Calculated properties

At the rVV10 level, a neutral Te vacancy in V3Te2 (I4/mmm) (25-atom cell) shows a DOS within ~0.4 eV of E$_F$ of 0.832 states/eV per atom. According to DFT-HSE06, Hf$_3$Nb$_2$Mo$_3$C$_4$ (P3m1) has a DOS within ~0.4 eV of E$_F$ of 0.535 states/eV per atom. At the r²SCAN-L level, AuSb (Pnma) shows a DOS within ~0.4 eV of E$_F$ of 0.390 states/eV per atom. According to r²SCAN+SOC, Pt substituting for Au in NbAu2 (P6/mmm) (5.56% Pt) has a DOS within ~0.4 eV of E$_F$ of 0.319 states/eV per atom. According to r²SCAN+D3(BJ), neutral $\mathrm{Sn_{i}}$ in Zr$_5$Sn$_3$S (P6$_3$/mcm) (36 atoms per supercell) (remark: doubtful: the average over energy may be far from the value at the Fermi level itself, and can even change the other way) has a DOS within ~0.4 eV of E$_F$ of 0.444 states/eV per atom. According to DFT-PBEsol, $\mathrm{S_{P}}$ in Y$_2$Pd$_6$P$_3$ (P31m) (site fraction 1/9) has a DOS within ~0.4 eV of E$_F$ of 0.437 states/eV per atom. At the DFT-r2SCAN level, $\mathrm{Cu_{Co}}$ in Mn$_2$CoAl$_2$B$_2$ (Cmmm) (site fraction 1/5) (remark: doubtful) shows a DOS within ~0.4 eV of E$_F$ of 0.355 states/eV per atom, a spin polarization near E$_F$ of 27.25 %, a M$_{tot}$ per cell of 5.279 μ_B and a maximum atom-resolved spin moment of 0.853 μ_B. According to HSE03, neutral $\mathrm{As_{Ni}}$ in NiZnAs (F-43m) (24 atoms per supercell) has a DOS within ~0.4 eV of E$_F$ of 0.278 states/eV per atom. According to DFT-PBEsol, $\mathrm{Ag_{Rh}}$ in Fe$_5$RhPt$_2$ (I4/mmm) (site fraction 1/4) has a DOS within ~0.4 eV of E$_F$ of 1.111 states/eV per atom, a spin polarization near E$_F$ of -21.75 %, a M$_{tot}$ per cell of 57.62 μ_B and a maximum atom-resolved spin moment of 2.764 μ_B. According to DFT-PBEsol, Ag substituting for W (14-fold site) in W (Pm-3n) (6.25% Ag) has a DOS within ~0.4 eV of E$_F$ of 0.528 states/eV per atom. At the r²SCAN+SOC level, neutral $\mathrm{V_{Sr}}$ in Sr$_2$IrN$_2$ (I4/mmm) (25 atoms per supercell) shows a DOS within ~0.4 eV of E$_F$ of 0.512 states/eV per atom. At the N12 level, neutral $\mathrm{V_{P}}$ in ScPd$_7$P$_2$ (I4/mmm) (30 atoms per supercell) shows a DOS within ~0.4 eV of E$_F$ of 0.364 states/eV per atom.